Simulation summary

Ni8In3AuZn4 (Immm, no. 71)
functional: PET-OMat-S (machine-learned potential)
remark: doubtful: the cell and its end members may not have kept one structure
alloy formation enthalpy from the I4/mmm parent compounds Ni2AuZn and Ni2InZn: -4.302 meV per atom